Simulation summary

compound & space group & method & remark & result \\
\hline
Hg$_6$CdSe$_7$ & R3m & GGA-PBEsol & - & elastic tensor component C$_{44}$ 12.49 GPa; Poisson's ratio (Voigt–Reuss–Hill average) 0.372; polycrystalline longitudinal sound velocity 3.033 km s⁻¹; polycrystalline shear wave velocity 1.370 km s⁻¹; Debye temperature from elastic constants 150.1 K \\
WMg$_2$CaO$_6$ & R3 & PET-OMAD-S (machine-learned potential) & - & elastic tensor component C$_{44}$ 61.70 GPa; highest Γ-point phonon frequency of the simulation cell 777.2 1/cm; Poisson's ratio (Voigt–Reuss–Hill average) 0.281; polycrystalline longitudinal sound velocity 6.362 km s⁻¹; polycrystalline shear wave velocity 3.510 km s⁻¹; Debye temperature from elastic constants 516.2 K \\
ZrTiSnS6 & P3m1 & PET-OMAD-S+D3(BJ) (machine-learned potential) & - & elastic tensor component C$_{44}$ 19.13 GPa; Poisson's ratio (Voigt–Reuss–Hill average) 0.232 \\
SrZrO2S & P4mm & PET-OMAD-S (machine-learned potential) & - & elastic tensor component C$_{44}$ 32.88 GPa; Poisson's ratio (Voigt–Reuss–Hill average) 0.298; polycrystalline longitudinal sound velocity 5.755 km s⁻¹; polycrystalline shear wave velocity 3.085 km s⁻¹; Debye temperature from elastic constants 391.4 K \\
HgKRbTe & F$\bar{4}$3m & GGA-PBEsol & - & elastic tensor component C$_{44}$ 12.30 GPa; Poisson's ratio (Voigt–Reuss–Hill average) 0.257; polycrystalline longitudinal sound velocity 2.369 km s⁻¹; polycrystalline shear wave velocity 1.355 km s⁻¹; Debye temperature from elastic constants 135.8 K \\
Mg4HgSSe4 & R3m & PET-OMat-S (machine-learned potential) & - & elastic tensor component C$_{44}$ 14.18 GPa; Poisson's ratio (Voigt–Reuss–Hill average) 0.345; polycrystalline longitudinal sound velocity 4.093 km s⁻¹; polycrystalline shear wave velocity 1.988 km s⁻¹; Debye temperature from elastic constants 222.0 K \\
Hf2Ni2AlSb & I-42d & GGA-PBEsol & - & elastic tensor component C$_{44}$ 79.90 GPa; Poisson's ratio (Voigt–Reuss–Hill average) 0.250; polycrystalline longitudinal sound velocity 5.081 km s⁻¹; polycrystalline shear wave velocity 2.934 km s⁻¹; Debye temperature from elastic constants 373.1 K \\
AgW$_4$ & I4/mmm & EAM (force field) & doubtful: it relaxed to a cell whose proportions differ from the given one's by over 8% & elastic tensor component C$_{44}$ 141.0 GPa; Poisson's ratio (Voigt–Reuss–Hill average) 0.309; polycrystalline longitudinal sound velocity 4.892 km s⁻¹; polycrystalline shear wave velocity 2.570 km s⁻¹; Debye temperature from elastic constants 336.9 K \\